When Ba2FeIO6 (space group Fm-3m, No. 225) is calculated with DFT (r2SCAN), the electron band mass is 3.41 mₑ.

When yttrium sesquibromide (space group C2/m, No. 12) is calculated with DFT (r2SCAN), the electron band mass is 1.81 mₑ.

We ran DFT (r2SCAN) on Ag2SrSiS4 (space group I-42m) and found that its electron band mass is 0.27 mₑ.

When AsTeCl (space group C2/m) is calculated with r2SCAN+rVV10, the electron band mass is 0.30 mₑ.

When zinc antimonite (space group P42/mbc, No. 135) is calculated with r2SCAN+rVV10, the electron band mass is 1.41 mₑ.

When Sr2CdWO6 (space group P21/c, No. 14) is calculated with DFT (r2SCAN), the electron band mass is 2.15 mₑ.

When RbAgTe (space group P4/nmm, No. 129) is calculated with r2SCAN+rVV10, the electron band mass is 0.18 mₑ.

We ran DFT (r2SCAN) on CdZnGe2O6 (space group Pbca) and found that its electron band mass is 0.30 mₑ.

We ran r2SCAN+rVV10 on AgCrSe2 (space group R3m) and found that its electron band mass is 0.52 mₑ.

When molybdenum ditelluride (space group P63/mmc, No. 194) is calculated with DFT (r2SCAN), the electron band mass is 0.44 mₑ.

When Lu2Cu2SeS3 (space group P3m1, No. 156) is calculated with DFT (r2SCAN), the electron band mass is 0.71 mₑ.

When Cu2CdO2 (space group C222, No. 21) is calculated with DFT (r2SCAN), the electron band mass is 0.79 mₑ.